## orthorhombic Hf0.5Zr0.5O2 between TiN(111) electrodes with 5.6 more O per nm², O atom (bonded to 1 Ti at 1.92 Å and 2 Zr at 2.00 to 2.06 Å; 2.5 Å from the defect's centre; 1.9 Å into the orthorhombic Hf0.5Zr0.5O2 from the electrode's outer plane that the polarization points away from) at interstitial N (1.4 Å outside the electrode's outer plane that the polarization points away from) in a stack
r2SCAN ΔSCF results
remark: atoms' shifts narrowly missed their lab check; one small model of the interface; the oxide has a head-to-head domain wall; includes a wider rearrangement of the stack; atoms move off their sites
core-level O 1s binding-energy shift (relative to the same atom without the defect): -1.36 eV

## amorphous In-Ga mixed oxide with a molar In-to-Ga ratio of 1:5, O atom (of a hydroxyl; neighbours Ga at 1.93 Å (which has 4 O), Ga at 2.03 Å (5 O), In at 2.46 Å (6 O); H at 0.997 Å; 1.0 Å from the defect) at interstitial H (charge +1; as a hydroxyl; nearest metals Ga at 2.5 Å, In at 2.6 Å, Ga at 2.6 Å, Ga at 2.7 Å and In at 2.8 Å)
r2SCAN ΔSCF results
remark: a learned potential made the glass; without the cell's charged background, about 0.2 eV higher per unit of positive charge
core-level O 1s binding-energy shift (relative to its element's mean in the defect-free film): 1.87 eV

## SiO2-on-silicon system with (001) substrate orientation, O atom (bonded to 2 Si at 1.62 Å with an angle of 128°; 3.6 Å from the defect's centre; 2.8 Å into the amorphous SiO2 from the interface) at a Si dangling bond (backed by three Si, a model of the Pb1 centre) with Al in place of the Si (charge 0; 0.8 Å into the Si from the interface) in a stack
PBEsol ΔSCF on HSE06 geometries results
remark: atoms' shifts narrowly missed their lab check; one small model of the interface
core-level O 1s binding-energy shift (relative to the same atom without the defect): 0.06 eV
initial-state part of the O 1s shift (relative to the same atom without the defect): 0.10 eV
final-state (screening) part of the O 1s shift (relative to the same atom without the defect): -0.04 eV

## amorphous Al2O3 on amorphous In3GaZn2O8, O atom (bonded to 2 Al at 1.77 to 1.79 Å and 1 In at 2.18 Å; 2.6 Å from the defect's centre; 2.2 Å into the amorphous Al2O3 from the interface) at an O vacancy (charge +2; 1.2 Å into the amorphous Al2O3 from the interface) in a stack
PBEsol ΔSCF on HSE06 geometries results
remark: atoms' shifts narrowly missed their lab check; one small model of the interface; includes a wider rearrangement of the stack
core-level O 1s binding-energy shift (relative to the same atom without the defect): 0.04 eV
initial-state part of the O 1s shift (relative to the same atom without the defect): -0.03 eV
final-state (screening) part of the O 1s shift (relative to the same atom without the defect): 0.07 eV

## bare monoclinic HfO2(001), O atom (in C6H15O3Si; bonded to C and Si) of reacted Si(OEt)4 (split into C6H15O3Si (on Hf and O) and C2H5O (on Hf)), coverage 0.95 per nm²
PBEsol ΔSCF on r2SCAN+rVV10 geometries results
remark: not checked against measurements; the surface is metastable, as it has a lower form; other products may be lower
core-level O 1s binding-energy shift (relative to O bonded to C and Si in gaseous Si(OEt)4): 1.02 eV

## amorphous In-Zn mixed oxide with a molar In-to-Zn ratio of 1:3, O atom (neighbours Zn at 1.89 Å (which has 4 O), Zn at 1.94 Å (3 O), In at 2.08 Å (5 O); 2.73 Å from the defect) at an O vacancy with one H 3.0 Å away (charge -1; as H on metal; the missing O was bonded to 1 In and 3 Zn; the metals nearest to the vacant site are Zn at 1.4 Å, Zn at 1.5 Å, In at 2.1 Å, Zn at 2.5 Å and Zn at 3.2 Å)
r2SCAN ΔSCF results
remark: not checked against measurements; a learned potential made the glass; it may ionize in a larger cell; metals trap two of the electrons, and in HSE06 such forms are almost never as stable as charge +1; without the cell's charged background, about 0.2 eV higher per unit of positive charge
core-level O 1s binding-energy shift (relative to its element's mean in the defect-free film): -0.86 eV

## amorphous oxide with a metal composition of In:Ga:Zn = 4:1:1, O atom (of a hydroxyl; neighbours In at 2.09 Å (which has 5 O), In at 2.28 Å (6 O), In at 2.41 Å (6 O); H at 0.972 Å; 0.97 Å from the defect) at interstitial H (charge +1; as a hydroxyl; nearest metals In at 2.5 Å, In at 2.5 Å, In at 2.8 Å, In at 3.0 Å and In at 3.3 Å)
LAK ΔSCF on r2SCAN geometries results
remark: a learned potential made the glass; without the cell's charged background, about 0.2 eV higher per unit of positive charge
core-level O 1s binding-energy shift (relative to its element's mean in the defect-free film): 1.81 eV

## amorphous Ga-Zn oxide (Ga:Zn = 1:1), O atom (neighbours Ga at 1.88 Å (which has 4 O), Zn at 1.95 Å (4 O), Zn at 2.08 Å (4 O), Zn at 2.14 Å (4 O); 2.4 Å from the defect) at interstitial H (charge -1; as H on metal; nearest metals Zn at 1.6 Å, Zn at 1.8 Å, Ga at 3.1 Å, Ga at 3.1 Å and Zn at 3.3 Å)
HSE06 ΔSCF on r2SCAN geometries results
remark: not checked against measurements; a learned potential made the glass; usually not the lowest form at this charge; without the cell's charged background, about 0.2 eV higher per unit of positive charge
core-level O 1s binding-energy shift (relative to its element's mean in the defect-free film): -0.47 eV

## Ga2O3 (amorphous), O atom (neighbours Ga at 1.87 Å (which has 4 O), Ga at 1.91 Å (3 O), Ga at 1.95 Å (5 O); 3.55 Å from the defect) at an O vacancy (charge 0; the missing O was bonded to 4 Ga; nearest metals Ga at 2.0 Å, Ga at 2.1 Å, Ga at 2.3 Å, Ga at 2.3 Å and Ga at 3.1 Å)
HSE06 ΔSCF on r2SCAN geometries results
remark: not checked against measurements; a learned potential made the glass
core-level O 1s binding-energy shift (relative to its element's mean in the defect-free film): -0.32 eV

## amorphous oxide with a metal composition of In:Ga:Zn = 2:3:1, O atom (of a hydroxyl; neighbours Ga at 1.83 Å (which has 4 O), In at 2.15 Å (6 O); H at 1.043 Å; 1.04 Å from the defect) at interstitial H (charge -1; as a hydroxyl; nearest metals Ga at 2.4 Å, Ga at 2.5 Å, In at 2.6 Å, Ga at 2.8 Å and In at 3.2 Å)
r2SCAN ΔSCF results
remark: a learned potential made the glass; the structure isn't a minimum in HSE06; metals trap two of the electrons, and in HSE06 such forms are almost never as stable as charge +1; without the cell's charged background, about 0.2 eV higher per unit of positive charge
core-level O 1s binding-energy shift (relative to its element's mean in the defect-free film): 0.71 eV

## amorphous In-Zn oxide (In:Zn = 5:1), O atom (neighbours In at 2.05 Å (which has 4 O), In at 2.15 Å (5 O), In at 2.25 Å (5 O), In at 2.38 Å (6 O); 2.63 Å from the defect) at an O vacancy (charge +2; the missing O was bonded to 2 In and 2 Zn; nearest metals Zn at 2.3 Å, In at 2.4 Å, In at 2.4 Å, Zn at 2.7 Å and In at 3.8 Å)
r2SCAN ΔSCF results
remark: not checked against measurements; a learned potential made the glass; without the cell's charged background, about 0.2 eV higher per unit of positive charge
core-level O 1s binding-energy shift (relative to its element's mean in the defect-free film): 0.68 eV

## amorphous Al2O3 between Mo(110) electrodes with 6.2 more O per nm², O atom (bonded to 2 Al at 1.72 to 1.88 Å and 1 Y at 2.17 Å; bonded to the added Y; 3.4 Å into the amorphous Al2O3 from the electrode's outer plane) at Y on Al's site (2.4 Å into the amorphous Al2O3 from the electrode's outer plane) in a stack
r2SCAN ΔSCF results
remark: atoms' shifts narrowly missed their lab check; one small model of the interface; the stack has a lower, rebuilt form
core-level O 1s binding-energy shift (relative to the same atom without the defect): -0.43 eV

## all-amorphous HfO2-on-InGaZnO4 stack, O atom (bonded to 3 Ga at 1.88 to 2.00 Å; 2.9 Å from the defect's centre; 4.8 Å into the amorphous InGaZnO4 from the other interface) at an O vacancy (charge 0; 6.5 Å into the amorphous InGaZnO4 from the interface) in a stack
r2SCAN ΔSCF on HSE06 geometries results
remark: atoms' shifts narrowly missed their lab check; one small model of the interface
core-level O 1s binding-energy shift (relative to the same atom without the defect): -0.38 eV

## slab of GaN with SiO2-covered polar faces, O atom (bonded to 1 Si at 1.59 Å and 1 Ga at 1.79 Å with an angle of 121°; 3.0 Å from the defect's centre; 1.3 Å into the amorphous SiO2 from the interface at the N face (000-1) of GaN) at an N dangling bond (backed by three Ga) with O in place of the N (charge 0; 1.0 Å into the GaN from the interface at the N face (000-1) of GaN) in a stack
HSE06 ΔSCF results
remark: atoms' shifts narrowly missed their lab check; one small model of the interface
core-level O 1s binding-energy shift (relative to the mean line inside the amorphous SiO2 without the defect): -1.25 eV

## SiO2(101) (α-cristobalite, single SiOH: 4.9 nm⁻²), O atom (in a molecule with no bond to the surface; bonded to C and Ni; one of 4 alike) of intact adsorbed Ni(acac)2, 0.61 nm⁻² coverage
PBEsol ΔSCF on r2SCAN+rVV10 geometries results
remark: not checked against measurements
core-level O 1s binding-energy shift (relative to O bonded to C and Ni in gaseous Ni(acac)2): 0.82 eV

## amorphous In-Ga mixed oxide with a molar In-to-Ga ratio of 2:1, O atom (of a hydroxyl; neighbours Ga at 1.87 Å (which has 5 O), In at 2.16 Å (6 O); H at 0.994 Å; 0.99 Å from the defect) at interstitial H (charge -1; as a hydroxyl; nearest metals Ga at 2.4 Å, In at 2.6 Å, Ga at 2.8 Å, In at 3.0 Å and In at 3.1 Å)
HSE06 ΔSCF on r2SCAN geometries results
remark: a learned potential made the glass; metals trap two of the electrons, and in HSE06 such forms are almost never as stable as charge +1; without the cell's charged background, about 0.2 eV higher per unit of positive charge
core-level O 1s binding-energy shift (relative to its element's mean in the defect-free film): 1.15 eV